Computed values

Co₃Si in P6₃/mmc, hexagonal
functional: MACE-MPA-0 (machine-learned potential)
V/N: 10.7 Å³ per atom

thortveitite (Sc2Si2O7) in C2/m
functional: PBEsol
heat of formation: -3.21 eV per atom

TaW3S4Te4 in Pm
functional: SOGGA
calculated band gap: 0.00 eV

InSbSSe2 in P3m1
functional: HSE06
calculated band gap: 0.86 eV